Computed values

* α-Ga2O3 (R-3c) with 1.56 at.% of the Ga sublattice occupied by Ti (6.5×10^20 cm^-3), periodic array of neutral dopants, at the undoped r2SCAN lattice, site symmetry 1: r2SCAN (remark: not checked against measurements; another form is close in energy, and other methods may prefer it; dopant states pin the Fermi level, so the carrier count is an estimate) SOC-induced change in EF − E_CBM (undoped host, rigid-band approximation, same electron concentration) 0.000 eV
* Al-substituted ZnSe (F-43m, 1.56% Al occupancy on the Zn site, 3.4×10²⁰ cm⁻³), neutral dopants on a regular lattice, r2SCAN cell of the dopant-free crystal: r2SCAN (remark: not checked against measurements) SOC-induced change in EF − E_CBM (undoped host, rigid-band approximation, same electron concentration) 0.003 eV
* SrTiO3 in the cubic Pm-3m structure with 3.7% of the Ti atoms replaced by Sb (6.2×10²⁰ cm⁻³), neutral dopants on a regular lattice, r2SCAN cell of the dopant-free crystal: r2SCAN (remark: not checked against measurements; forms that distort the whole host were lower) SOC-induced change in EF − E_CBM (undoped host, rigid-band approximation, same electron concentration) 0.009 eV
* GaN (hexagonal, P63mc) with 6.25% Hf occupancy on the Ga site (2.7×10²¹ cm⁻³), neutral dopants on a regular lattice, r2SCAN cell of the dopant-free crystal: r2SCAN (remark: not checked against measurements) SOC-induced change in EF − E_CBM (undoped host, rigid-band approximation, same electron concentration) -0.001 eV